When interstitial Ni in wurtzite GaN (P63mc) (charge +1, spin 1/2, about Cs symmetry, nucleus: Ga with 4 N at 1.90 to 2.10 Å and 1 Ni at 2.31 Å, 2.31 Å from the atom with the most spin, mean of 2 alike) is calculated with r²SCAN on HSE06 geometries (remark: the sign means little, as η is near 1), the quadrupole coupling eQVzz/h of ⁶⁹Ga is 33.6 MHz.